We ran r2SCAN+SOC on zinc-blende SiSn and found that its relative total energy (P3m1 phase taken as zero) is -7.95 meV per atom. When rock-salt magnesium sulfide is calculated with vdW-DF-cx (remark: doubtful: it includes the strain energy of another functional's geometry), the relative total energy (P3m1 phase taken as zero) is -85.34 meV per atom. When orthorhombic HfTaZr in Imma is calculated with RPA@r2SCAN (remark: doubtful: it includes the strain energy of another functional's geometry), the relative total energy (P3m1 phase taken as zero) is 173.6 meV per atom. When orthorhombic HgPbSe2 in Pnma is calculated with DFT (LDA) (remark: doubtful: it includes the strain energy of another functional's geometry), the relative total energy (P3m1 phase taken as zero) is -0.57 meV per atom. We ran DFT-PBEsol on AuPbBi in F-43m (remark: doubtful) and found that its relative total energy (P3m1 phase taken as zero) is -47.71 meV per atom. When CuPt-ordered AsIn2P is calculated with WC (remark: doubtful: it includes the strain energy of another functional's geometry), the relative total energy (P3m1 phase taken as zero) is -6.50 meV per atom. We ran PET-OMat-S (machine-learned potential) on 15R-zinc sulfide in R3m and found that its relative total energy (P3m1 phase taken as zero) is 1.08 meV per atom. We ran mBEEF on hexagonal CdS (cadmium sulfide) in P63mc (started as P63mc) and found that its relative total energy (P3m1 phase taken as zero) is -0.59 meV per atom.